Simulation summary

NbOBrI, sheet, both in-plane lattice constants changed by +0.75% | DFT-PBEsol | m$_{e}$*: 0.61 m₀
AlScO$_{3}$ (R3), ordered, space group R3, 50% unlike pairs | DFT-PBEsol (remark: doubtful) | m$_{e}$*: 3.66 m₀
ordered In$_{0.2}$Ga$_{0.8}$Sb (I$\bar{4}$) | DFT-r2SCAN | m$_{e}$*: 0.02 m₀
ordered GeS$_{0.125}$Se$_{0.875}$ (Cm) | rev-vdW-DF2 | m$_{e}$*: 0.24 m₀
In$_{4}$ZnMgO$_{8}$ (F$\bar{4}$3m) | DFT-PBEsol | m$_{e}$*: 0.20 m₀
ZrBr$_{4}$ (P2/c), under biaxial strain of -3% in the (001) plane | r2SCAN+D3(BJ) (remark: doubtful) | m$_{e}$*: 3.02 m₀
ordered Sc$_{0.5}$In$_{0.5}$N (P4/mmm) | DFT-r2SCAN | m$_{e}$*: 0.13 m₀
TiO$_{2}$ (P3$_{2}$21) | DFT-PBEsol | m$_{e}$*: 1.15 m₀; vs measured: TiO2 (anatase, I41/amd): electron mass = 1 m_e (single crystal)
Nb$_{2}$ZnCdS$_{7}$ (C2), under biaxial strain of -0.75% in the (001) plane | optB88-vdW (remark: doubtful) | m$_{e}$*: 1.33 m₀
V$_{4}$SrCs$_{2}$O$_{12}$ (P4/mmm), uniaxial strain ∥ [001]: -3% | DFT-r2SCAN | m$_{e}$*: 2.35 m₀
Ga$_{3}$PAs$_{2}$ (P3m1) | mBJ | m$_{e}$*: 0.15 m₀
NbTaLi$_{2}$O$_{6}$ (R3), under biaxial strain of +2.4% in the (0001) plane | LAK (remark: doubtful) | m$_{e}$*: 1.91 m₀